{"formula": "Hf2Zr2Ir2CoNi", "sg": "P-4m2", "xc": "SevenNet-l3i5 (machine-learned potential)", "ΔH_mix relative to HfZrIrCo (F-43m) and HfZrIrNi (F-43m) [meV atom⁻¹]": -5.204}